First-principles data

| crystal | space group | case | functional | remark | result |
|---|---|---|---|---|---|
| Ga2O3 with an amorphous structure | - | O atom (bonded to 3 Ga; 2.58 Å from the defect) at an O vacancy holding one H (charge -1; as H on metal; the missing O was bonded to 3 Ga; nearest metals Ga at 1.4 Å, Ga at 1.5 Å, Ga at 2.6 Å, Ga at 2.8 Å and Ga at 3.4 Å) | DFT (r2SCAN) | such values missed their lab check; a learned potential made the glass; the structure isn't a minimum in HSE06; metals trap two of the electrons | ¹⁷O quadrupole coupling constant (C_Q) 6.54 MHz; asymmetry η_Q of the quadrupole coupling tensor 0.51 |
| bare (001) surface of the monoclinic polymorph of WO3 | - | ordered monolayer of the carboxylic acid C7HF5O2 (R-COOH → RCOO* + H*, R = pentafluorophenyl, H* on a surface anion), 3.69 molecules/nm², 2 per cell | BEEF-vdW on rev-vdW-DF2 geometries | this kind of calculation missed its lab check; such changes were mostly too negative; protons moved, so the layer isn't quite the equation's product | coating-induced work function change Δφ from the vacuum level shift under flat-band conditions -0.96 eV |
| RuCp2 adsorbed on bare monoclinic ZrO2(001) | - | coverage 0.93 × 10¹⁴ cm⁻², molecular state | r2SCAN+rVV10 | the surface is metastable, as it has a lower form; a bond of the surface opens | Bader net charge on the adsorbed molecule or its fragments 0.09 e; vacuum level shift ΔE_vac due to adsorption -1.32 eV |
| 4H-SiC | No. 186 | Be replacing Si next to As replacing Si, 4H polytype, charge 0, spin 1/2, on the hexagonal site of Si and the quasi-cubic site of Si, about C1 symmetry, nucleus: C with 3 Si at 1.86 Å, with the most spin | hybrid DFT (HSE06) | - | smallest-magnitude principal value of the ¹³C hyperfine tensor 17.5 MHz; ¹³C hyperfine tensor eigenvalue with the second-largest absolute value 17.6 MHz; A(¹³C) principal value (largest in magnitude) 174 MHz; part of the ¹³C hyperfine constant a_iso due to core-electron spin polarization -59.6 MHz |
| third transition state in the aqueous cleavage of the Si-N bond of Si(NH2)3-NHSi(OH)3 (a cluster model of silicon nitride) by HF with H3O⁺ | - | 3 further explicit waters, etchant at 1 mol/L, its parts already together, associative path; at this point: H transfer | B3LYP-D4/C-PCM | - | modulus of the imaginary frequency ω_i 864 cm-1 |
| (2×1)-reconstructed Si0.5Ge0.5(100) surface with each dimer atom terminated by one hydrogen atom | - | etch step (*GeH)(*Si)2SiH + HCl(g) → (*Si)2SiHCl + *GeH2 (HCl breaking the Si-Ge dimer bond), initial coordination shell of Si: H at 1.49 Å, two Si at 2.35 and 2.36 Å, Ge at 2.46 Å, rupture of the 2.46 Å bond, supercell area 1.22 nm² | r2SCAN+rVV10 | one random arrangement of the alloy | ZPE correction to E_ads (before reaction) 0.03 eV; zero-point energy difference, product minus isolated reactants 0.06 eV |
| transition state in the aqueous cleavage of the Ge-H bond of Ge(GeH3)3-H (a cluster model of germanium) by NH2O⁻ | - | 3 further explicit waters, etchant at 1 mol/L, direct path with no adduct; at this point: Ge-O forms, Ge-H breaks and H transfer | B3LYP-D4/C-PCM | - | Ge–H_LG distance (LG: leaving group) 2.200 Å; modulus of the imaginary frequency ω_i 711 cm-1; bond-forming Ge–O distance 1.935 Å; angle of the bond being formed to the leaving-group bond 178 degrees |
| H interstitial near the interfaces of ZrO2 on SiO2 on Si(001) | - | a-ZrO2, 2.0 Å from interface 3 = 2nd SiO2/ZrO2 interface, bonds to 1 O (charge +1) or 2 Zr (charge -1) | hybrid DFT (HSE06) | one site in one model; its depth differs with its charge | total spin magnetisation in charge state -1 0.00 Bohr magnetons; nearest-neighbor distance of the H atom, to Zr, charge state -1 1.992 Å; IAO charge on the hydrogen atom (q = -1) -0.36 e |
| OsAl | No. 221 | free-standing (100) nanofilm (thickness 3.15 nm), 21 atomic planes thick, aluminum outermost on each side | DFT (r2SCAN) | - | relaxed interlayer spacing d_1,2 (layers numbered from the top) 1.256 Å; relaxed interlayer spacing d_2,3 (layers numbered from the top) 1.557 Å; relaxed interlayer spacing d_3,4 (layers numbered from the top) 1.499 Å |
| h-BN | P63/mmc | C on B's site next to C on N's site, at the measured lattice, charge 0, C2v symmetry, local vibrational mode: the only one, shared by the defect's C and C | DFT (PBEsol) | may lie within the host's longitudinal optical band | harmonic vibrational frequency 1577 cm-1 |
| Mo | No. 229 | ordered In-for-Mo substitution (1 per 16 Mo sites), neutral Mo15In supercell, space group Pm-3m, uniaxial tension along [100], transverse stresses relaxed | DFT (PBEsol) | not checked against measurements; earlier instabilities weren't tested | tensile σ_ideal (first true-stress peak) 22.5 GPa; engineering tensile strain at peak stress 11.2 %; Δσ_ideal/σ_ideal(pure host) -25.5 % |
| unsupported 6-cation-layer (111) slab cleaved from ferroelectric o-HfO2 (Pca21) | - | polar axis c, with 1 × (OH⁻ added on the positive face and H⁺ added on the negative face), doped with 1 La for Hf and 1 interstitial H per 45 Å² cell, dopants in the outermost cation layer at the polarization's positive face | r2SCAN+rVV10 | not checked against measurements; includes a lasting rearrangement of the host | solution energy relative to hexagonal La2O3, H2O and monoclinic HfO2 -2.284 eV per La |
| amorphous mixed oxide of indium, gallium and zinc in the atomic proportions 2:1:2 | - | O atom (neighbours Ga at 1.81 Å (which has 4 O), Zn at 2.01 Å (3 O), In at 2.43 Å (6 O), In at 2.51 Å (6 O); 3.15 Å from the defect) at an O vacancy (charge 0; the missing O was bonded to 3 In and 1 Zn; nearest metals In at 1.7 Å, Zn at 1.8 Å, In at 2.1 Å, In at 2.6 Å and Zn at 3.5 Å) | LAK on r2SCAN geometries | such values missed their lab check; a learned potential made the glass | ¹⁷O quadrupole coupling constant (C_Q) -2.77 MHz; asymmetry η_Q of the quadrupole coupling tensor 0.70 |
| TaN | P-62m | Ru migration by the interstitial mechanism | DFT (r2SCAN) | - | net Bader charge of the Ru atom in the transition state -0.35 e; magnetic moment of Ru at the transition state 0 Bohr magnetons; transition-state relaxation volume 19.1 Å3; nearest ruthenium-nitrogen distance at the transition state 1.94 Å; nearest ruthenium-tantalum distance at the transition state 2.15 Å |
| atomic I adsorbed on Ru/Si-terminated CsCl-type RuSi(110) precovered with 6.2 CO per nm² | - | surface cell area 0.97 nm² | optB88-vdW//rev-vdW-DF2 | the same calculation in rev-vdW-DF2 missed its lab check on clean surfaces | E_ad (negative = bound) -2.56 eV; change in adsorption energy relative to the clean surface (positive = weaker binding) 0.11 eV |
| Ir(acetylacetonato)3 on (211)-oriented Ir with predeposited H at an areal density of 5.5 atoms/nm² | - | 1.82 nm² cell, acac: acetylacetonate | rev-vdW-DF2 | this method missed its lab check on clean surfaces | E_ad (negative = bound) -1.95 eV; change in adsorption energy relative to the clean surface (positive = weaker binding) 1.28 eV |
| amorphous-phase Ta2O5 | - | reaction Ta-O + CH3OH → Ta-OCH3 + H-O of one molecule with one Ta-O bond, one bond chosen as representative, 2.03 Å long, coordination 6 O at the attacked Ta and 3 Ta at the leaving O, angles to the bond at that O 130° and 135° | PBE0-D3(BJ) on r2SCAN+rVV10 geometries | a learned potential made the glass; the attacked bond doesn't fully break | calculated transition-state band gap at Γ 5.48 eV; calculated E_g (supercell, Γ, product state) 5.49 eV |
| (0001)-oriented wurtzite Al0.67Sc0.33N between shorted (111)-oriented platinum electrodes | - | 8 cation planes thick, ordered alloy with zigzag chains of the rarer cation, fcc Pt strained to fit the film, abrupt single-domain model, with W in place of the metal of the electrode's first plane at its top interface, at the bottom electrode | r2SCAN+rVV10 | this method missed its lab check; an electrode reconstructed; includes any change in the interface's bonding | Δφ_Bn on switching P from pointing toward the electrode to pointing away from it -0.46 eV; effective screening length of the metal–ferroelectric interface -0.018 Å |
| corundum (Al2O3) | - | Ir replacing Al, charge -2, spin 1, about C3 symmetry, nucleus: Al with 6 O at 1.78 to 2.00 Å, 3.63 Å from the atom with the most spin, mean of 3 alike | PBEsol on HSE06 geometries | this charge is never the stable one; the isotropic part lacks core polarization | ²⁷Al isotropic hyperfine coupling constant 3.07 MHz; axial part b of the aluminum-27 hyperfine interaction (A∥ = A_iso + 2b) 0.44 MHz |
| α-cristobalite SiO2(101) with 4.9 single silanols per nm² | - | reaction O-InMe(dmp)* + H2O → O-In(OH)(dmp)* + CH4 (co-reactant's ligand exchange; following O-H* + InMe2(dmp) → O-InMe(dmp)* + CH4; the grafted In is bonded to one O of the surface; dmp = 3-dimethylaminopropyl), 1.63 nm² cell | transition-state theory on rev-vdW-DF2//r2SCAN+rVV10 | r2SCAN+rVV10 missed its lab check on barriers | log10 of the barrier-crossing rate in s⁻¹ per vacant site from the gas phase at 100 °C and 1 Torr -5.9; log10 of the barrier-crossing rate in s⁻¹ per vacant site from the gas phase at 200 °C and 1 Torr -4.5; log10 of the barrier-crossing rate in s⁻¹ per vacant site from the gas phase at 300 °C and 1 Torr -3.5; log10 of the barrier-crossing rate in s⁻¹ per vacant site from the gas phase at 400 °C and 1 Torr -2.8; log10(k/s⁻¹) from the adsorbed state at 100 °C -2.7; log10(k/s⁻¹) from the adsorbed state at 200 °C 0.5 |
| clean Pd(111) single-crystal surface | - | ordered monolayer of the carboxylic acid C9H18O2 (R-COOH → RCOO* + ½ H2, R = octyl) | rev-vdW-DF2 | this kind of calculation missed its lab check; r2SCAN+rVV10's magnetism here may be an artefact | SAM packing density with the lowest energy per adsorbate (3.81 vs 4.36 vs 5.09) 3.81 molecules/nm² |
| ZnInGaO4 | No. 160 | Al interstitial defect, ordered host, defect charge +3, defect density 1E20/cm³, carrier scattering of phonons omitted, direction-averaged | r2SCAN + T-matrix and Boltzmann transport | this method missed its lab check on dopants that give free carriers; the defect's scattering is probably a little low; the real, disordered material conducts heat much less well | κ_ph at T = 200 K 22.0 W m⁻¹ K⁻¹; κ_ph at T = 400 K 11.5 W m⁻¹ K⁻¹; κ_ph at T = 600 K 7.97 W m⁻¹ K⁻¹ |
| AlN | - | H interstitial defect next to Ti replacing Al, net magnetization 1 μB (q = +1), 0 μB (q = 0), metastable geometry for q = +1 | HISS | one charge is never the lowest (negative U); such values missed their lab check | emission linewidth at 0 K for electron capture by the +1 charge state 0.82 eV |
| ordered Ga0.5Al0.5Sb | No. 115 | Mn replacing Al, chemically ordered alloy, growth conditions giving the lowest formation energy, Δμ(Mn) = -0.6 eV, Δμ(Al) = -0.48 eV with respect to elemental Mn and Al | r2SCAN+rVV10 with HSE06 band edges | not checked against measurements | energy of formation for net charge 0 with the electron chemical potential at the VBM 1.22 eV; energy of formation for net charge -1 with the electron chemical potential at the VBM 1.34 eV; energy of formation for net charge -2 with the electron chemical potential at the VBM 3.19 eV; formation energy ΔE_f with the Fermi level at the center of the bandgap 0.79 eV |
| Mg-doped GaAlAs2 (P-4m2, 6.25% of Al sites substituted, 6.8×10²⁰ cm⁻³) | - | non-SOC calculation, ordered alloy host at its undoped r2SCAN lattice constants, periodic neutral impurity array | LAK on r2SCAN geometries | not checked against measurements | energy of the zone-centre electron valley measured from the conduction-band edge, without doping 0.143 eV; doping-induced shift of the Γ valley relative to the conduction band edge -0.007 eV; undoped-host energy of the Γ–M conduction valley 0.94 of the way from Γ toward M, measured from the CBM 0.248 eV; change on doping in the energy of the conduction valley at 0.94 of the way from Γ to M relative to the band edge 0.018 eV |
| Si | - | substitutional Se next to substitutional S, charge +1, spin 1/2, about C3v symmetry, nucleus: Se with 3 Si at 2.41 Å, part of the defect, 4.19 Å from the atom with the most spin | hybrid DFT (HSE06) | probably depends on the cell's size; sensitive to the k-mesh | net unpaired spin inside the atomic Voronoi polyhedron 0.019 electrons; s-orbital spin population in the atom's PAW sphere 0.016 electrons; spin-up minus spin-down p occupation in the atom's PAW sphere -0.006 electrons; d contribution to the site's PAW-sphere spin magnetisation 0.002 electrons |
| Al-O bond-breaking step in the wet etch of Al(OH)2(H2O)-OSi(OH)3 (cluster model of Al silicate) by aqueous H2O2 (O-O bond retained) | - | 3 added explicit waters, c(etchant) = 1 mol/L, via initial addition of the new group to the metal | PBE0-D3(BJ)/SMD//B3LYP-D4 | this method missed its lab check; includes the metal's uptake of water; the metal may hold too few waters; forms with a further bridge, which can be much lower, were left out | relative Gibbs energy of IM3 (bond unbroken, new non-aqua ligand on the metal center, separated reactants = 0, 25 °C) 24.0 kJ/mol; G_rel of the 4th TS (Al–O bond-breaking step, 25 °C, separated reactants as reference) 38.0 kJ/mol |
| vapor-phase conversion of ZrCl4 and SiF4 into ZrCl3F and SiClF3 by exchange of ligands | - | - | transition-state theory with Eckart tunneling on r2SCAN-D4//ωB97X-D3(BJ) | not checked against measurements; part of the path wasn't followed, so the barrier may be higher | log10 k_HPL at 100 °C (k in cm³/molecule/s) -23.1; log10 k_HPL at 200 °C (k in cm³/molecule/s) -21.2; log10 k_HPL at 300 °C (k in cm³/molecule/s) -19.9; log10 k_HPL at 400 °C (k in cm³/molecule/s) -18.9 |
| amorphous In-Ga oxide (In:Ga = 1:2) | - | interstitial H (charge -1; with two electrons trapped on metals) | DFT (r2SCAN) | not checked against measurements; a learned potential made the glass; with the core hole its sign may differ; some sites may ionize in a larger cell; some sites aren't minima in HSE06; most sites include a lasting rearrangement of the glass; most sites are probably less stable than at charge +1 | initial-state O 1s ΔBE scatter (1σ) among 33 sites, each averaged over O within 4 Å of the defect excluding hydroxyl O, relative to the same atoms without the defect 0.11 eV |
| baddeleyite-type HfO2 | - | missing O atom next to Zr replacing Hf, charge state -2, at the O site coordinated by 4 Hf at 2.14–2.25 Å | DFT (r2SCAN) | such values missed their lab check; the ground state's spin is unsure | initial-state ΔE_B(O 1s) w.r.t. perfect crystal (one atom at r = 3.1 Å from defect center, higher-valued of 2 site types at this r) -0.42 eV; ΔE_B(O 1s) relative to the perfect crystal (initial state, mean of 2 atoms 3.2 Å from the defect centre) -0.33 eV; initial-state O 1s core-level binding energy shift relative to the pristine crystal for an atom 3.4 Å from the defect center -0.46 eV; initial-state O 1s core-level binding energy shift relative to the pristine crystal for an atom 3.8 Å from the defect center -0.30 eV; initial-state O 1s core-level binding energy shift relative to the pristine crystal for an atom 4.3 Å from the defect center -0.54 eV |
| HfO2-on-SiO2 dielectric stack on the (001) surface of silicon | - | model's only Hf atom bonded to eight O in the amorphous HfO2 in a stack | PBEsol on HSE06 geometries | atoms' shifts narrowly missed their lab check; one small model of the interface; the frozen core made Hf's shifts 21% too large in test molecules | initial-state Hf 4f core-level shift relative to the mean line inside amorphous HfO2 0.33 eV |
| reaction TiCpCl3* → TiCl3* + (Cp)* on Si-terminated C54-TiSi2(111) precovered with 3.3 (Cp) per nm² | - | surface cell area 1.82 nm² | r2SCAN+rVV10//rev-vdW-DF2 | the same calculation in rev-vdW-DF2 missed its lab check on clean surfaces' barriers; only an estimate, as no saddle converged | activation energy (E_a) relative to the adsorbed reactant state 2.72 eV; transition-state energy relative to the gas-phase reactant 2.05 eV |